Compound	Symmetry	System	Functional	Calculated band gap [eV]	observed
NaZnP	P6$_{3}$/mmc, hexagonal	-	hybrid DFT (HSE06)	1.85	-
zirconium diphosphide	P6/mmm, hexagonal	-	hybrid DFT (HSE06)	0.00	-
NaCl-type zinc selenide	-	+3% biaxial strain in the (001) plane, other dimensions held	hybrid DFT (HSE06)	0.00	unstrained ZnSe (phase not stated): band gap = 2.8 eV (77 K)
RuPt	P$\bar{6}$m2, hexagonal	-	LDA+SOC	0.00	-
GaAlB$_{2}$P$_{4}$	Amm2, orthorhombic	-3% biaxial strain in the (001) plane	hybrid DFT (HSE06)	0.93	-
InSe	Pnnm	-	DFT (r2SCAN)	1.26	InSe (layered): band gap = 1.29 eV (indirect)
PbCd$_{3}$Se$_{3}$Te	Pmm2, orthorhombic	-1.5% biaxial strain in the (010) plane	B3LYP	2.48	-
HgBiP	R3m, rhombohedral	-	DFT-PBEsol	0.00	-
BeCd$_{2}$ZnS$_{4}$	R3m, rhombohedral	-	DD-RSH-CAM	3.13	-
Ti$_{4}$InO$_{2}$S	P$\bar{6}$m2, hexagonal	on the lattice of Ti4InN2S	hybrid DFT (HSE06)	0.00	-
Ca$_{2}$SiF$_{8}$	C2/m, monoclinic	on the lattice of Sr2SiF8	DFT (r2SCAN)	7.54	-
KHSe	Ama2, orthorhombic	-	hybrid DFT (HSE06)	3.63	-
W$_{3}$TiC$_{4}$	Pmm2, orthorhombic	-	hybrid DFT (HSE06)	0.00	-
Rh$_{5}$PtAu$_{2}$Zn$_{4}$	I4/mmm, tetragonal	-	r2SCAN+SOC	0.00	-
Li2BaCaSb2	P-3m1	-	WC	0.25	-
HfNbV$_{2}$C$_{4}$	Pmm2, orthorhombic	on the lattice of HfNbTi2C4	hybrid DFT (HSE06)	0.00	-
GaSiS	R$\bar{3}$m, rhombohedral	on the lattice of GaGeS	optB88-vdW	0.38	-
SrZnGaN	P4/nmm, tetragonal	-	HISS+SOC	0.00	-
Fr$_{2}$RbBiH$_{6}$	Fm$\bar{3}$m, cubic	-	HSE12	2.64	-
B5PAsSb3	R3m	+1.5% biaxial strain in the (10-10) plane, other dimensions held	PBEsol+D3(BJ)	0.42	-
Ca$_{4}$Cd$_{2}$SbAsBi$_{2}$	Cm, monoclinic	on the lattice of Ca4Zn2SbAsBi2	evGW0@r2SCAN	0.92	-
Sc$_{3}$As$_{2}$S	Immm, orthorhombic	-3% biaxial strain in the (100) plane, other dimensions held	DFT-PBEsol	0.00	-
chalcopyrite copper gallium telluride	-	+0.75% uniaxial strain along [001]	MVS	1.62	unstrained CuGaTe2 (chalcopyrite, I-42d): band gap = 1.23 eV
MgBiSbF$_{12}$	P1, triclinic	-	DSH+SOC	8.58	-